DFT results

## isolated niobium adatom on an unsupported 2H-WS2 monolayer
HSE06 hybrid DFT results
remark: the same atoms are lower as another defect; not checked against measurements
binding energy of the free neutral atom to the sheet (positive if bound): 1.54 eV

## HCOOH(ads) → CHOH(ads) + O(ads) on Mo(321) at a Cl precoverage of 7.2 nm⁻², 1.11 nm² cell
r2SCAN+rVV10//rev-vdW-DF2 results
remark: the same calculation in rev-vdW-DF2 missed its lab check on clean surfaces' barriers; the layer rearranges into a higher form than its reference, and a lower one may exist
transition-state energy relative to the adsorbed reactant: 0.39 eV
reverse barrier height, E_b,rev, from products at infinite separation on the surface: 1.39 eV
change in apparent activation energy relative to the clean surface, both measured from the gas phase: 0.61 eV

## gas-phase dissociative electron attachment e⁻ + AsMe2(NEt2) → AsMe2⁻ + NEt2
PBE0-D3(BJ)//ωB97X-D3(BJ) results
remark: not checked against measurements
0 K thermochemical limit for the reaction: 1.68 eV

## N absorbed interstitially just under the Al-terminated Al3Ti(110) surface, the most weakly bound atom of an adsorbed layer of 10.0 N atoms/nm² (7 per cell), with the others left on the surface, most stable site up to 2.15 Å deep
rev-vdW-DF2 results
remark: the layer reconstructs the surface, and other reconstructions may be lower; a whole plane shifted sideways, so it may depend on the slab's size; metastable, as a structure with a displaced host atom lies lower
N vibrational frequency (lowest of three modes, frozen lattice): 372 1/cm
median of the three nitrogen vibration frequencies in the rigid-lattice approximation: 503 1/cm
highest of the three N normal-mode frequencies in a rigid host: 687 1/cm

## sapphire (alumina), platinum at an interstitial site, net spin 1 μB at charge -1 and 0 μB at charge -2, in a metastable form at charge -1
r2SCAN meta-GGA results
remark: one charge is never the lowest (negative U); one vibration describes it poorly; such barriers missed their lab check, and real ones can be far lower
classical electron capture barrier at charge -1 from the configuration coordinate diagram: 0.26 eV
Marcus barrier height for electron trapping at the defect with charge -1: 0.23 eV
ΔE_b for hole capture, q = -2 (classical, from potential energy curves along the configuration coordinate): 2.03 eV
Marcus barrier for hole capture in charge state -2: 0.33 eV

## adsorbate-free MgO(100), ordered monolayer of the thiol C18H38S (R-SH → RS* + H*, R = octadecyl, H* on a surface anion), 3.79 molecules per nm², 1 per cell
BEEF-vdW on rev-vdW-DF2 geometries results
remark: not checked against measurements; protons moved, so the layer isn't quite the equation's product
energy change per molecule on reaction of the gas with the uncoated surface (negative if energy is released): -1.42 eV

## gallium nitride, manganese dopant on a gallium site next to a gallium vacancy defect, charge +1, spin 2, about C1 symmetry, nucleus: Ga with 4 N at 1.93 to 1.96 Å, 6.11 Å from the atom with the most spin
HSE06 hybrid DFT results
remark: a state with opposed spins is lower; the ground state is unsure; the isotropic part lacks core polarization
⁶⁹Ga principal hyperfine coupling constant (smallest in magnitude): -24.2 MHz
intermediate-magnitude principal value of the ⁶⁹Ga hyperfine tensor: -24.7 MHz
⁶⁹Ga principal hyperfine coupling constant (largest in magnitude): -25.2 MHz

## niobium in Im-3m, diffusion of interstitial zinc
optB86b-vdW on r2SCAN geometries results
remark: the same calculation in r2SCAN missed its lab check
energy of the highest transition state relative to the substitutional impurity: 3.23 eV